Compound & Method & Remark & Result \\
\hline
Sn on S's site in free-standing monolayer 1T-SnS2 & rev-vdW-DF2 & the same atoms are lower as another defect; such values missed their lab check & transition level above valence band (+2/+1) 0.12 eV; transition level below conduction band (+2/+1) 1.36 eV; transition level relative to the vacuum level (+2/+1) -6.82 eV; transition level above valence band (+1/0) 0.67 eV; transition level below conduction band (+1/0) 0.81 eV; transition level relative to the vacuum level (+1/0) -6.27 eV \\
gas-phase EI fragmentation pathway TeO₂(OH) + e⁻ → TeO(OH) + O⁺ + 2e⁻ & PBE0-D3(BJ)//ωB97X-D3(BJ) & not checked against measurements & thermochemical threshold energy at 0 K 16.33 eV \\